compound  symmetry  method  theoretical band gap Eg [eV]
LaY3N4  Pmn21  hybrid DFT (HSE06)  1.9